Simulation summary

compound  system  method  remark  shortest pseudocubic lattice parameter [Å]  median of the three pseudocubic lattice parameters [Å]  longest pseudocubic lattice parameter [Å]
Zr:HfO2, tetragonal P42/nmc, 75% cation-site substitution, dopants ordered into adjacent cation planes in turn perpendicular to the polar-phase b axis  fully relaxed Zr24Hf8O64 supercell  HSE  -  5.070  5.070  5.197
Ca-doped t-Hf0.5Zr0.5O2 (P42/nmc) with 3.12% cation substitution, 1.56% charge-compensating and 1.56% uncompensated O vacancies per O site  fully relaxed, single Zr16Hf15CaO62 SQS  r²SCAN  not checked against measurements  5.084  5.088  5.197
Hf0.5Zr0.5O2:Ga (6.25 cat%) in the monoclinic P21/c phase with compensating V_O on 1.56% of sites  film constrained in plane to the (001) net of the polar phase, biaxially strained by +2%, own lowest-energy orientation, alloy modeled by one Hf15Zr15Ga2O63 SQS  r2SCAN+rVV10  not checked against measurements  5.124  5.127  5.348
polar orthorhombic Hf0.5Zr0.5O2 (space group 29) with cation-site Mg at 3.12% and compensating O vacancies on 1.56% of the O sublattice  film constrained in plane to the (111) net of the polar phase, biaxially strained by +1%, own lowest-energy orientation, alloy modeled by one Zr16Hf15MgO63 SQS  LDA  not checked against measurements  5.022  5.037  5.211
tetragonal (P42/nmc) HfO2 with Al on 6.25% of the cation sites and Nb on 6.25% of the cation sites  clamped to the polar phase's (001) plane at 0% biaxial strain, in its own lowest orientation, one quasi-random Hf28Al2Nb2O64 cell  r2SCAN+rVV10  not checked against measurements; the tetragonal cell is distorted, and is tetragonal only on average  4.979  5.070  5.235
Ce-doped tetragonal HfO2 (P42/nmc) with 9.38% of the cation sites substituted  fully relaxed, single Hf29Ce3O64 SQS  r2SCAN+rVV10  -  5.082  5.089  5.195
Mg-doped tetragonal (P42/nmc) Hf0.5Zr0.5O2 with Mg on 6.25% of cation sites and compensating vacancies on 3.12% of O sites  film constrained in plane to the (001) net of the polar phase, biaxially strained by -2%, own lowest-energy orientation, alloy modeled by one Hf15Zr15Mg2O62 SQS  r2SCAN+rVV10  not checked against measurements; the tetragonal cell is distorted, and is tetragonal only on average  4.944  5.116  5.173
tetragonal P42/nmc phase of Hf0.5Zr0.5O2 with 1.56% of the O sublattice left vacant without charge compensation  film constrained in plane to the (111) net of the polar phase, biaxially strained by +2%, own lowest-energy orientation, alloy modeled by one Hf16Zr16O63 SQS  r²SCAN  not checked against measurements; the tetragonal cell is distorted, and is tetragonal only on average  5.102  5.109  5.257